Calculations on Ag₂La₃In [P4/mmm] with r2SCAN yield a mean atomic volume of 28.8 Å³ per atom.

With PBEsol, we obtain for In3GaP2Sb2 [Cm] (at 2 GPa) a mean atomic volume of 27.3 Å³ per atom.